First-principles data

At the r²SCAN ΔSCF on r²SCAN+rVV10 geometries level, a surface Cu atom (bonded to 9 Cu, and to 2 C of the adsorbate; 0.2 Å above the adsorbate-free surface's top heavy atom) beside the adsorbed product of the step C5H5* → C5H4* + H* (earlier: Cp is adsorbed alone) on bare Cu(111) (coverage 1.14 per nm²) (remark: its lab check passed, but had no case like this; the product may have lower forms) shows a Cu 2p3/2 binding energy (referenced to the Fermi level, calibrated to one measured line) of 932.58 eV, a Cu 2p3/2 relative binding energy (substrate line set to zero) of -0.22 eV, a Cu 2p3/2 initial-state shift vs. the substrate line of -0.33 eV and a ΔBE_final(Cu 2p3/2) vs. substrate peak of 0.11 eV.